Computed values

r²SCAN+rVV10 gives the short-circuited Pt/PbTiO3/Pt heterostructure (tetragonal P4mm film, all layers (001)-oriented) (17 cation planes thick, ending in TiO2, fcc Pt strained to fit the film, abrupt single-domain model, with Zr in place of all the outermost cations at its top interface, polarized toward the top interface, planes counted from the interface that the polarization points away from) (remark: not checked against measurements) a density of states at the Fermi level in cation plane 7 of 7.5e-07 per eV per cation, a density of states at the Fermi level in cation plane 8 of 3.2e-07 per eV per cation, a density of states at the Fermi level in cation plane 9 of 1.5e-07 per eV per cation, a density of states at the Fermi level in cation plane 10 of 6.5e-07 per eV per cation, a density of states at the Fermi level in cation plane 11 of 2.8e-06 per eV per cation and a density of states at the Fermi level in cation plane 12 of 1.1e-05 per eV per cation.